Computed values

When one HF molecule in amorphous SiO2 (at one cell's bottleneck, in a ring of 9 Si and 9 O atoms, centred 2.34 Å from the nearest atom of the undisturbed glass, closest contact H to O 1.68 Å) is calculated with r2SCAN+rVV10 (remark: a learned potential made the glass), the jump length across the barrier is 4.9 angstrom, the largest shift in position of a glass atom from before to after the hop is 0.4 angstrom, the migration energy E_m for that individual jump from its shallower side, computed with coarser settings is 0.37 eV and the barrier height of that single hop above the lower of its two minima, at coarser numerical settings is 0.48 eV.